Task: estimate the r2SCAN with HSE06 band edges result for Si vacancy in AgCuHgSiSe4 (I-4) (remark: further charges may be stable).
Answer: unpaired electron count at charge +2 0.00, unpaired electron count at charge 0 0.00 and unpaired electron count at charge -2 2

Task: estimate the DD-RSH-CAM result for tantalum in an interstitial position in β-silicon nitride (P63/m).
Answer: (4+/3+) defect level above the top of the valence band 0.16 eV, (4+/3+) defect level below the bottom of the conduction band 6.75 eV, (3+/2+) defect level above the top of the valence band 1.24 eV, (3+/2+) defect level below the bottom of the conduction band 5.68 eV, (2+/+) defect level above the top of the valence band 3.88 eV and (2+/+) defect level below the bottom of the conduction band 3.04 eV

Task: estimate the HSE06 hybrid DFT result for the (101) surface of BaP4Te2 (Pnma) (ending in half a plane of Te over Ba, from the bulk band edges).
Answer: electron affinity χ 3.0 eV

Q: What does r2SCAN meta-GGA give for the (10-14) surface plane of CuCrSe2 (copper chromium diselenide) (R3m) (top layer Se, then CrSe and, on the other side, top layer Cu, then CrSe)?
A: The average surface formation energy is 0.51 J/m² and the average isotropic surface stress (positive = tensile) is 0.5 N/m.